Computed values

[r²SCAN] BN (boron nitride) (space group F-43m), (H_i + V_N) complex, in its lowest form at each charge (remark: not checked against measurements): transition level above valence band (+1/0) = 2.92 eV, pressure coefficient of the transition level's height above the valence band (+1/0) = -4 meV/GPa, pressure coefficient of the transition level's depth below the conduction band (+1/0) = 8 meV/GPa
[DD-PBE0 on r²SCAN geometries] Ga interstitial in a-Si2N2O, mean over cells' lowest sites (remark: not checked against measurements; a learned potential made the glass; the guest binds to a flaw of the glass in some cells; an electronic state is unsure): transition level above valence band (+1/0) = 3.59 eV
[r²SCAN] 4H-silicon carbide (space group P6_3mc), (O_i + H_i) complex, in its lowest form at each charge (remark: not checked against measurements): transition level above valence band (+1/-1) = 1.98 eV, pressure coefficient of the transition level's height above the valence band (+1/-1) = 4 meV/GPa, pressure coefficient of the transition level's depth below the conduction band (+1/-1) = -1 meV/GPa
[dielectric-dependent range-separated hybrid r²SCAN] oxygen-doped phosphorene, oxygen on the phosphorus site, free-standing monolayer (remark: such values missed their lab check): transition level above valence band (+1/0) = 0.22 eV, transition level below conduction band (+1/0) = 1.93 eV, transition level relative to the vacuum level (+1/0) = -5.54 eV, transition level above valence band (0/-1) = 1.38 eV, transition level below conduction band (0/-1) = 0.77 eV, transition level relative to the vacuum level (0/-1) = -4.38 eV
[r²SCAN] monoclinic ZrO2 (space group P21/c), Se on O's site, in its lowest form at each charge (remark: not checked against measurements): transition level above valence band (+2/0) = 1.57 eV, pressure coefficient of the transition level's height above the valence band (+2/0) = -27 meV/GPa, pressure coefficient of the transition level's depth below the conduction band (+2/0) = 28 meV/GPa
[r²SCAN] N on O's site in amorphous InGaZnO4 (cooled at 3 K/ps), at an O site originally bonded to Ga at 1.84 Å, Ga at 1.86 Å, In at 2.20 Å (remark: a learned potential made the glass; not checked against measurements, and a related check on crystals missed; one site in one model; includes a lasting rearrangement of the glass): transition level above valence band (+1/-1) = 0.49 eV
[HSE06 on r²SCAN geometries] excess Mg atom dissolved in fluorosilicate glass (SiOF) at 7% F, mean over cells' lowest sites (remark: not checked against measurements; the glass is a bond-switching model): transition level above valence band (+2/0) = 4.59 eV
[DD-RSH-CAM] rutile TiO2 (space group P42/mnm), Ir on Ti's site (remark: spin-orbit coupling matters here, and is left out; less sure for a partly filled d or f shell): transition level above valence band (0/-1) = 2.19 eV, transition level below conduction band (0/-1) = 1.89 eV
[DD-r²SCAN] α-aluminium oxide, (Cu_i + N_O) complex, in its lowest form at each charge (remark: not checked against measurements): transition level above valence band (+2/+1) = 2.60 eV, pressure coefficient of the transition level's height above the valence band (+2/+1) = -7 meV/GPa, pressure coefficient of the transition level's depth below the conduction band (+2/+1) = 57 meV/GPa
[HSE] S_ads on free-standing monolayer puckered SnS (remark: an unsure charge correction; such values missed their lab check): transition level above valence band (+2/0) = 0.20 eV, transition level below conduction band (+2/0) = 2.03 eV, transition level relative to the vacuum level (+2/0) = -5.01 eV
[r²SCAN with HSE06 band edges] HfSiO4 (space group I41/amd), P on Si's site (remark: the host's gap may be too narrow; this method missed its lab check): transition level above valence band (+1/-1) = 5.64 eV, transition level below conduction band (+1/-1) = 1.61 eV
[HSE] nitrogen incorporated in place of oxygen in an amorphous oxide of In, Ga and Zn in the atomic ratio 10:1:1, at an O site originally bonded to In at 2.08 Å, Zn at 2.09 Å, In at 2.11 Å, In at 2.52 Å (remark: a learned potential made the glass; not checked against measurements, and a related check on crystals missed; one site in one model; may include the glass's own relaxation): transition level above valence band (+1/-1) = 1.54 eV
[r²SCAN+rVV10] one Ti adatom on the Se-terminated face of free-standing Janus WSSe monolayer (2H phase) (remark: such values missed their lab check): transition level above valence band (+2/+1) = -0.30 eV, transition level below conduction band (+2/+1) = 2.16 eV, transition level relative to the vacuum level (+2/+1) = -5.97 eV
[HISS] β-silicon nitride, Nb_Si, net spin 0 μB at charge +1 and 1 μB at charge 0 (remark: this method missed its lab check): transition level above valence band (+1/0) = 2.87 eV, transition level below conduction band (+1/0) = 3.75 eV
[G₀W₀@r²SCAN + r²SCAN relaxation energies] HfO2 (space group Pca21), As on Hf's site (remark: the host's gap may be too narrow; not converged with the cell's size; not checked against measurements): transition level above valence band (+1/-1) = 2.54 eV
[HSE] AlAs (aluminum arsenide), Co_Al (remark: may be too deep; less sure for a partly filled d or f shell; this method missed its lab check): transition level above valence band (0/-1) = 0.37 eV, transition level below conduction band (0/-1) = 1.72 eV